When Zn2STe (Cm) is calculated with r²SCAN0, the computed widest gap near the Fermi level is 2.166 eV and the computed gap between filled and empty levels is 2.166 eV. In experiments on ZnS0.5Te0.5 (alloy), the band gap is 2.36 eV.

When a (10-10)-oriented surface of In2GaN3 (P-3m1, #164) (5.5 Å slab) is calculated with PET-OMAD-S (machine-learned potential), the surface energy is 1.8 J/m².

When a neutral P-on-As antisite (site 4 of 4) in In7PAs4Sb2 (P1) (28-atom cell) is calculated with PBE0 (remark: doubtful), the computed widest gap near the Fermi level is 0.204 eV and the computed gap between filled and empty levels is 0.204 eV.

We ran DFT-r2SCAN on an arsenic dopant on a nitrogen site (As_N) (site 8 of 8) in YScN2 (R3m, #160) (1 of 24 replaced) and found that its substitution energy is 3.4 eV.